First-principles data

Crystal  Case  Method  Remark  ⁷¹Ga quadrupolar coupling constant C_Q [MHz]  EFG asymmetry parameter η
underdense amorphous InGaZnO4 of density 5.24 g/cm³  Ga atom (bonded to 4 O; 4.00 Å from the defect) at an O vacancy (charge 0; the missing O was bonded to 2 Ga and 2 Zn; nearest metals Ga at 1.5 Å, Ga at 1.6 Å, Zn at 2.5 Å, Zn at 3.3 Å and Zn at 3.6 Å)  r²SCAN  such values missed their lab check; a learned potential made the glass  21.8  0.64